compound, symmetry, case, theory, calculated min. direct gap [eV], strain energy [meV atom⁻¹], uniaxial stress σ (positive in tension) [GPa]
BaCaCdSb2, #36, +3% axial strain along [100] at fixed cross-section, DFT-HSE06, 0.875, 7.236, 2.322